DFT results

[DD-PBE0 on HSE06 geometries] corundum (Al2O3), nearest-neighbor Y_{Al}–Zr_{Al} pair, charge 0, spin 1/2, about C3 symmetry, nucleus: Al with 6 O at 1.84 to 2.01 Å, 3.52 Å from the atom with the most spin, mean of 3 alike: ²⁷Al nuclear quadrupole coupling constant (NQCC) = -4.59 MHz, integrated spin magnetization in the atom's Voronoi volume = 0.001 electrons
[DD-PBE0 on HSE06 geometries] wurtzite AlN, Ru_{Al} defect, charge -2, spin 3/2, about C3v symmetry, nucleus: Al with 4 N at 1.87 to 1.91 Å, 5.26 Å from the atom with the most spin, mean of 6 alike: ²⁷Al nuclear quadrupole coupling constant (NQCC) = 2.24 MHz, integrated spin magnetization in the atom's Voronoi volume = 0.002 electrons